Simulation summary

Formula  Case  Theory  Remark  Change in the electron barrier on polarization switching (pointing away from the electrode minus toward it) [eV]
short-circuited W(110)/Hf0.5Zr0.5O2(001)/W(110) capacitor with a polar Pca2_1 film  8 cation planes thick, ordered alloy, bcc W strained to fit the film, abrupt single-domain model, polarization counted from cubic fluorite, with Al in place of all the outermost cations and 1/2 O removed for each outermost cation at its top interface, at the bottom electrode  TASK on r2SCAN+rVV10 geometries  the same calculation in r2SCAN+rVV10 missed its lab check; includes any change in the interface's bonding  -0.44
short-circuited Mo(110)/Hf0.5Zr0.5O2(001)/Mo(110) capacitor with a polar Pca2_1 film  8 cation planes thick, ordered alloy, bcc Mo strained to fit the film, abrupt single-domain model, polarization counted from cubic fluorite, with Al in place of all the outermost cations and 1/2 O removed for each outermost cation at its top interface, at the bottom electrode  RPBE on r2SCAN+rVV10 geometries  the same calculation in r2SCAN+rVV10 missed its lab check; includes any change in the interface's bonding  0.08